Computed values

Crystal	Symmetry	Case	lab value	Functional	Remark	Result
Ta2MnRh	P4/mmm	-	-	r2SCAN + spin-orbit coupling	-	orbital contribution to the Mn magnetic moment with spins oriented along the c axis -0.014 μB; Ta orbital moment for magnetization along the a axis -0.001 μB; Rh orbital moment for magnetization along the a axis 0.009 μB
ScLaSi	I4/mmm, No. 139	neutral missing La atom (VLa), μ_La at the La-rich limit	-	DFT (r2SCAN)	-	ΔE_f without atomic relaxation 3.38 eV
CaIrGa4	Pmma	-	-	DFT (r2SCAN)	-	EFG tensor eigenvalue V_zz for Ir 1.52 ×10²¹ V/m²; electric field gradient asymmetry η at the iridium nucleus 0.85
ZnIr2Mg2	Immm, No. 71	-	-	DFT (r2SCAN)	-	Ir NQCC (absolute value) 563 MHz; highest Ir NQR frequency 299 MHz
Ag3AuSn6	P21/c	-	-	DFT (r2SCAN)	-	EFG tensor eigenvalue V_zz for Au 5.32 ×10²¹ V/m²; electric field gradient asymmetry η at the gold nucleus 0.55; Au NQCC (absolute value) 70.4 MHz; highest Au NQR frequency 36.9 MHz
Ti2Ba3O7	Fmm2, No. 42	-	-	DFT (r2SCAN)	-	polaronic electron mass 3.9 m₀
In3IrSc3Si2	P-62m, No. 189	193Ir Mössbauer effect	-	DFT (r2SCAN)	-	Ir quadrupole splitting 0.79 mm/s; EFG tensor eigenvalue V_zz for Ir 5.10 ×10²¹ V/m²; electric field gradient asymmetry η at the iridium nucleus 0.00
Al2AuRu	Cmmm, No. 65	-	-	DFT (r2SCAN)	-	Au NQCC (absolute value) 290 MHz; highest Au NQR frequency 164 MHz
KIn2CrCl6	P21/c	-	-	r2SCAN+U+rVV10 shifted to the HSE06 gap	-	direct absorption onset at α = 10 μm⁻¹ 3.96 eV
sodium yttrium sulfate	P21/m, No. 11	300 K	-	DFT (r2SCAN)	-	percent 4-phonon contribution to τ⁻¹ of heat-carrying phonons 11; percentage contribution of tunneling to thermal conductivity 15
PtIrMgSc	P4mm, No. 99	-	-	DFT (r2SCAN)	-	EFG tensor eigenvalue V_zz for Ir -8.29 ×10²¹ V/m²; electric field gradient asymmetry η at the iridium nucleus 0.00; Ir NQCC (absolute value) 164 MHz; highest Ir NQR frequency 81.8 MHz
AuRhNiSc	Pmmm, No. 47	-	-	DFT (r2SCAN)	-	Au NQCC (absolute value) 163 MHz; highest Au NQR frequency 87.5 MHz
Zn4Ni15Fe	P4/mmm, No. 123	-	-	r2SCAN + spin-orbit coupling	-	orbital contribution to the Fe magnetic moment with spins oriented along the c axis 0.052 μB; Fe orbital moment for magnetization along the a axis 0.048 μB
Ni3FeMo2	P63/mmc, No. 194	-	-	r2SCAN + spin-orbit coupling	-	orbital contribution to the Fe magnetic moment with spins oriented along the c axis 0.048 μB; Fe orbital moment for magnetization along the a axis 0.050 μB
MoHf2CeO8	Cmmm, No. 65	-	-	r2SCAN+U shifted to the HSE06 gap	-	direct absorption coefficient at 589 nm 17 per μm
MnCr2HfS6	R3	-	-	r2SCAN + spin-orbit coupling	-	magnetocrystalline anisotropy constant -0.12 MJ/m³; magnetic anisotropy ΔE -0.047 meV per magnetic atom
MnPt2Cu5	Pbam	-	-	DFT (r2SCAN)	-	EFG tensor eigenvalue V_zz for Pt -1.55 ×10²¹ V/m²; electric field gradient asymmetry η at the platinum nucleus 0.16
Ga2CuAsTe2	I-4m2, No. 119	antisite Ga on the Cu sublattice (GaCu)	-	hybrid DFT (HSE06)	further charges may be stable	transition level ε(+2/0) measured from the VBM 0.67 eV; transition level ε(+2/0) measured down from the CBM 0.27 eV
BeAl2SiN4	I-42m	Ti on Al's site	-	DD-RSH-CAM	further charges may be stable	donor ionization energy (+1/0) 1.58 eV
B2CS	I-42d, No. 122	B interstitial (B_i)	-	r2SCAN with HSE06 band edges	further charges may be stable	zero-phonon line for hole capture in charge state 0 1.31 eV; lattice relaxation energy for hole capture by the 0 charge state 0.18 eV; average vibrational quantum for hole capture by a center of charge 0 121 meV; free-to-bound emission peak (radiative hole capture, initial q = 0) 1.13 eV; emission linewidth at room temperature for hole capture by the 0 charge state 0.35 eV
NaZnAs	P4/nmm	holes	-	HSE06 + spin-orbit coupling	-	thermopower at 600 K for a doping level of 1e+18 cm⁻³ 621 μV/K; thermopower at 600 K for a doping level of 1e+19 cm⁻³ 425 μV/K; thermopower at 600 K for a doping level of 1e+20 cm⁻³ 246 μV/K; thermopower at 600 K for a doping level of 1e+21 cm⁻³ 98 μV/K
Sr2IrNbO6	C2/m	193Ir Mössbauer spectrum	-	DFT (r2SCAN)	-	Ir quadrupole splitting -0.10 mm/s; EFG tensor eigenvalue V_zz for Ir -0.64 ×10²¹ V/m²; electric field gradient asymmetry η at the iridium nucleus 0.39
SnBaS2	P21/c, No. 14	r2SCAN+rVV10 optimized structure	band gap = 2.4 eV (monoclinic)	G0W0 and the Wannier-Mott model, for the lowest exciton, which may be dark or indirect	estimated for the indirect exciton, with the direct one at 2.80 eV, and with the binding by the Wannier–Mott model	computed optical (excitonic) gap 2.65 eV
Sn2Ir3La	P6/mmm, No. 191	-	-	DFT (r2SCAN)	-	Ir NQCC (absolute value) 161 MHz; highest Ir NQR frequency 85.2 MHz